Calculated properties

[DFT (r2SCAN)] MgHgO2 in R-3m: theoretical dE_g^dir/d ln V = 1.98 eV, incompressibility K = 96.7 GPa
[r2SCAN+U] Ni2Mn3V(PO4)6 in P1: theoretical dE_g^dir/d ln V = 0.05 eV, d ln M/d ln V = 0.24, incompressibility K = 143 GPa
[r2SCAN+rVV10] Bi4SiSe7 in P-3m1, trigonal: theoretical dE_g^dir/d ln V = 4.77 eV, incompressibility K = 32.9 GPa
[r2SCAN+rVV10] VTe3 in P21/c, monoclinic: theoretical dE_g^dir/d ln V = 0.10 eV, d ln M/d ln V = 0.35, incompressibility K = 27.0 GPa
[DFT (r2SCAN)] HfZr3O8 in P1: theoretical dE_g^dir/d ln V = -1.19 eV, incompressibility K = 209 GPa
[r2SCAN+rVV10] o'-P2O5 in Pnma, orthorhombic: theoretical dE_g^dir/d ln V = -2.78 eV, incompressibility K = 38.2 GPa [experiment: P2O5 (amorphous): bulk modulus 24.8 GPa (293 K)]
[r2SCAN+rVV10] Bi3Se4Br in C2/m, monoclinic: theoretical dE_g^dir/d ln V = 0.56 eV, incompressibility K = 33.5 GPa
[DFT (r2SCAN)] AuPdBi2O6 in P21/c, monoclinic: theoretical dE_g^dir/d ln V = 1.73 eV, d ln M/d ln V = 1.35, incompressibility K = 81.1 GPa
[r2SCAN+rVV10] Ag3VTe4 in P-43m: theoretical dE_g^dir/d ln V = -1.48 eV, incompressibility K = 21.9 GPa
[r2SCAN+rVV10] CrSbS4 in C2/m, monoclinic: theoretical dE_g^dir/d ln V = 2.10 eV, d ln M/d ln V = 0.14, incompressibility K = 27.9 GPa
[DFT (r2SCAN)] PtAgF5 in C2/c, monoclinic: theoretical dE_g^dir/d ln V = -0.64 eV, incompressibility K = 19.1 GPa
[DFT (r2SCAN)] K2Be(SeO4)2·2H2O in P21/c, monoclinic: theoretical dE_g^dir/d ln V = -1.03 eV, incompressibility K = 25.9 GPa